{"compound": "Ge7SSe2Te4", "space_group": "Cm", "method": "RS-DDH+SOC", "calculated largest gap near E_F [eV]": 0.363, "calculated highest occupied to lowest unoccupied eigenvalue gap [eV]": 0.363}
{"compound": "cadmium cyanamide", "space_group": "R-3m", "system": "Al_C, 1 of 16 replaced", "method": "DFT (LDA)", "calculated largest gap near E_F [eV]": 1.911, "calculated highest occupied to lowest unoccupied eigenvalue gap [eV]": 0.000}
{"compound": "ZrHfSSe3", "space_group": "P3m1", "method": "PBEsol0", "calculated largest gap near E_F [eV]": 1.583, "calculated highest occupied to lowest unoccupied eigenvalue gap [eV]": 1.583}
{"compound": "4H-silicon carbide", "system": "Zn_Si (site 2 of 2), 1 of 16 replaced", "method": "PBEsol+SOC", "remark": "doubtful: the moment doesn't fit the electron count, so bands are partly filled on this k-mesh", "calculated largest gap near E_F [eV]": 1.375, "calculated highest occupied to lowest unoccupied eigenvalue gap [eV]": 0.000, "experiment": "undoped SiC (4H, P63mc): band gap 3.2 eV (300 K)"}
{"compound": "SnGeBi4Te8", "system": "sheet", "method": "DFT-HSE06", "calculated largest gap near E_F [eV]": 1.004, "calculated highest occupied to lowest unoccupied eigenvalue gap [eV]": 1.004}
{"compound": "Mn2CdBr6", "system": "Se_Br in a sheet, 1 of 24 replaced", "method": "DFT-HSE06", "calculated largest gap near E_F [eV]": 2.727, "calculated highest occupied to lowest unoccupied eigenvalue gap [eV]": 0.795, "cell spin magnetic moment [μB]": 39, "maximum site-projected spin moment [μB]": 4.570}
{"compound": "Hg4Cd2MgTe7", "space_group": "Cm", "system": "Se_Te (next to 3 Cd and 1 Hg), 1 of 21 replaced", "method": "B3LYP", "calculated largest gap near E_F [eV]": 1.035, "calculated highest occupied to lowest unoccupied eigenvalue gap [eV]": 1.035}
{"compound": "NpNaCO5", "space_group": "Pmn2_1", "system": "V_O^0 (site 1 of 4), 32-atom supercell", "method": "DFT-HSE06", "remark": "doubtful", "calculated largest gap near E_F [eV]": 3.697}